DFT results

isolated slab with 6 metal-atom layers built from bulk P42/nmc ZrO2 in the (001) orientation, 3.6 × 3.6 × 5.2 Å cell setting, -1.5% equibiaxial strain, adsorbate-free; r2SCAN+rVV10 (remark: not checked against measurements); average bond length in cation layer 1 from the surface (averaged over both surfaces) 2.043 Å; average bond length in cation layer 2 from the surface (averaged over both surfaces) 2.105 Å; average bond length in cation layer 3 from the surface (averaged over both surfaces) 2.123 Å
a free-standing (110) film of 6 cation layers cut from tetragonal (P42/nmc) HfO2, indexed on a 3.6 × 3.6 × 5.2 Å cell, at -1.5% biaxial strain, bare; r2SCAN+rVV10 (remark: not checked against measurements; it may have no barrier to the lower form; only metastable); average bond length in cation layer 1 from the surface (averaged over both surfaces) 2.059 Å; average bond length in cation layer 2 from the surface (averaged over both surfaces) 2.131 Å; average bond length in cation layer 3 from the surface (averaged over both surfaces) 2.140 Å